| Compound | Space group | Case | Functional | Remark | Largest shift of a host atom [Å] |
|---|---|---|---|---|---|
| HgAg₂O₄ | I4₁/a, No. 88 | neutral native O interstitial (Oᵢ), supercell of 28 atoms | r2SCAN meta-GGA | - | 0.726 |
| PtSn₄Se₁₀ | P3̄m1, No. 164 | neutral native Se interstitial (Seᵢ), supercell of 45 atoms | r2SCAN+rVV10 | doubtful: the cells may differ in a second way, such as a distortion that only some of them made, so their differences needn't come from the stated change | 2.249 |